Task: estimate the r2SCAN result for CdZnSeS in P3m1.
Answer: electron mass (in the ab plane) 0.16 m_e and electron mass (along c) 0.14 m_e

Task: estimate the r2SCAN+rVV10 result for C3H10N9NaO5 in Pc.
Answer: bulk over shear modulus 2.38, longitudinal sound speed 4.83 km/s, transverse sound speed 2.50 km/s, mean sound speed 2.80 km/s, Debye temperature 399 K and minimum lattice thermal conductivity 1.3 W/(m K)

Task: estimate the r2SCAN+rVV10 result for Rb3AuBr6 in Immm.
Answer: electron mass (along b) 0.77 m_e, electron mass (along a) 1.6 m_e and electron mass (along c) 20 m_e

Q: What does r2SCAN give for LaY2Ni3In3 in Amm2?
A: The electrons per atom (filled shells, La 5d) is 2.5, the band centre from the Fermi level (filled shells, La 5d) is -2.14 eV, the electrons per atom (filled shells, La 4f) is 0.2, the band centre from the Fermi level (filled shells, La 4f) is -1.28 eV, the electrons per atom (filled shells, Y 4d) is 2.1 and the band centre from the Fermi level (filled shells, Y 4d) is -2.07 eV.

Q: What does r2SCAN+rVV10 give for Y2MgTe3 in R-3c?
A: The colour CIELAB (L*) is 49, the colour CIELAB (a*) is 19, the colour CIELAB (b*) is -11 and the colour CIELAB (C*) is 22.

Task: estimate the r2SCAN result for Fe6Ge2C in P4/mmm.
Answer: mean Bader charge (Fe) 0.36 e, mean Bader charge (Ge) -0.39 e and mean Bader charge (C) -1.41 e

Q: What does r2SCAN give for Rh2BaP4 in I4/mmm?
A: The shear modulus is 57.5 GPa, the Young's modulus is 149 GPa, the Poisson ratio is 0.29, the density is 5.85 g/cm³, the hydrostatic bulk modulus is 119 GPa and the universal anisotropy index is 0.21.

Q: What does r2SCAN give for Zn3W2V4C3 in C2/c?
A: The states at the Fermi level is 0.41 per eV per atom.

Task: estimate the HSE06 result for GaCo2FeN in P4/mmm.
Answer: calculated band gap 0.0 eV

Task: estimate the r2SCAN result for Au2PtBa6P in R3.
Answer: field gradient Vzz (P) -0.70 ×10²¹ V/m² and field gradient's asymmetry (P) 0.00

Task: estimate the r2SCAN+rVV10 result for PuBr3Cl in Imma.
Answer: nearest neighbours (Pu–Br) 2.66 Å and nearest neighbours (Pu–Cl) 2.69 Å

Q: What does r2SCAN+rVV10 shifted to the HSE06 gap give for C12H14N2O3S in P-1?
A: The refractive index at long wavelengths is 1.78, the electronic permittivity is 3.17, the refractive index at 589 nm is 1.83, the birefringence at long wavelengths is 0.340, the birefringence at 589 nm is 0.393 and the Abbe number is 20.

Q: What does r2SCAN give for AuMg2Ca8 in C2/m?
A: The states at Fermi level with spin-orbit coupling is 1.06 per eV per atom.

Q: What does r2SCAN give for Cr2BiNa3S6 in C2/m?
A: The formation energy is -1.1 eV/atom.

Task: estimate the r2SCAN result for Zn9ZrMg2 in R-3m.
Answer: quadrupole coupling size (Zr) 13.6 MHz and highest NQR line (Zr) 4.07 MHz

Q: What does r2SCAN+rVV10 shifted to the HSE06 gap give for Nb2NaPS10 in C2/c?
A: The calculated onset above band gap is 0.03 eV, the onset of direct absorption at 10 per μm is 3.17 eV, the direct absorption at 589 nm is 0.00 per μm and the efficiency of an ideal solar cell 0.5 μm thick by direct absorption is 11.1 %.

Q: What does r2SCAN give for Fr2ZnFeC6N6 in Fm-3m?
A: The distance to the next valence band is 0.00 eV.

Q: What does r2SCAN give for PbTlCs in Cm?
A: The volume is 45 Å³/atom.

Q: What does r2SCAN give for GaZnAu5 in Cmcm?
A: The mean Bader basin volume (Au) is 19.4 Å³, the mean Bader basin volume (Zn) is 11.4 Å³ and the mean Bader basin volume (Ga) is 12.9 Å³.

Q: What does r2SCAN+rVV10 give for La6SbSe3S2 in C2/m?
A: The field gradient Vzz (Sb) is 1.11 ×10²¹ V/m², the field gradient's asymmetry (Sb) is 0.15, the quadrupole coupling size (Sb) is 14.6 MHz, the highest NQR line (Sb) is 4.36 MHz, the field gradient Vzz (S) is -0.63 ×10²¹ V/m² and the field gradient's asymmetry (S) is 0.26.

Q: What does r2SCAN+rVV10 give for ReBr3 in R-3m?
A: The net magnetic moment is 0.0 μB/atom.

Q: What does r2SCAN+rVV10 give for In3NaCl4 in Pmn2_1?
A: The mean Bader charge (Na) is 0.89 e, the mean Bader charge (In) is 0.73 e and the mean Bader charge (Cl) is -0.77 e.

Q: What does r2SCAN+SOC give for ZrAg2Tl2S4 in C2/m?
A: The valence spin splitting is 0.00 meV, the valence spin splitting coefficient α is 0.00 eV Å, the conduction spin splitting is 0.00 meV and the conduction spin splitting coefficient α is 0.00 eV Å.

Task: estimate the r2SCAN result for CuIr2La2 in Immm.
Answer: unscreened plasma energy of free electrons 4.05 eV, least unscreened plasma energy over polarisations 3.53 eV, lowest plasmon 12.47 eV, sunlight absorbed by an opaque piece 47 %, daylight through a 10 nm film 25 % and width of hyperbolic range 0.00 eV

Task: estimate the r2SCAN shifted to the HSE06 gap result for BaZn2As2O8 in R-3.
Answer: refractive index at long wavelengths 1.81, electronic permittivity 3.26, refractive index at 589 nm 1.83, birefringence at long wavelengths 0.012, birefringence at 589 nm 0.012 and Abbe number 48

Task: estimate the r2SCAN result for GaIr5Sc2B2 in P4/mbm.
Answer: plasma frequency 1.67 eV, rms Fermi velocity 3.51 ×10⁵ m/s, resistivity times mean free path 73.2 ×10⁻¹⁶ Ω m², lowest plasma frequency 0.71 eV, highest plasma frequency 2.71 eV and resistivity times mean free path along best axis 31.0 ×10⁻¹⁶ Ω m²

Task: estimate the r2SCAN+rVV10 result for CH3NH3SnI3 in Pm.
Answer: electron density of states mass 0.59 m_e, effective density of conduction states at 300 K 1.1e+19 per cm³, distance to the next conduction band 0.00 eV, hole mass 0.075 m_e, hole density of states mass 0.070 m_e and effective density of valence states at 300 K 4.6e+17 per cm³

Task: estimate the r2SCAN result for Pt2Y3Ca2 in C2/m (remark: metallic, and in good metals electrons carry most of the heat).
Answer: bulk over shear modulus 1.85, longitudinal sound speed 3.62 km/s, transverse sound speed 2.03 km/s, mean sound speed 2.26 km/s, Debye temperature 221 K and minimum lattice thermal conductivity 0.46 W/(m K)

Q: What does r2SCAN give for Ag2Zn2Al in C2/c?
A: The formation energy is 0.0 eV/atom.

Task: estimate the r2SCAN result for Ir3CoSi2 in Pmc2_1.
Answer: nearest neighbours (Ir–Si) 2.36 Å and nearest neighbours (Co–Si) 2.46 Å

Task: estimate the r2SCAN result for Sn2Tl2Si2O7 in P-3m1.
Answer: bulk modulus 50 GPa

Q: What does r2SCAN give for Ga4CuPdSc2 in Amm2?
A: The unscreened plasma energy of free electrons is 3.38 eV, the least unscreened plasma energy over polarisations is 2.41 eV, the lowest plasmon is 14.34 eV, the sunlight absorbed by an opaque piece is 44 %, the daylight through a 10 nm film is 22 % and the width of hyperbolic range is 0.00 eV.